{"formula": "aqueous species Ce(C4H4O6)(OH)(H2O)4⁺", "case": "dodecahedral, singlet, ligand bound by 1 alcohol OH and 2 carboxyl O, protonated at alcohol O and coordinated alcohol O; ligand, in any protonation state: L-tartrate", "xc": "ωB97M-V/SMD//B3LYP-D4 with 12 explicit outer waters", "total outer-water charge (IAO) [e]": 0.50}
{"formula": "[CeBr(H2O)8]3+ (solvent: water)", "case": "tricapped trigonal prismatic, singlet", "xc": "ωB97M-V/SMD//B3LYP-D4 with 12 explicit outer waters", "total outer-water charge (IAO) [e]": 0.85}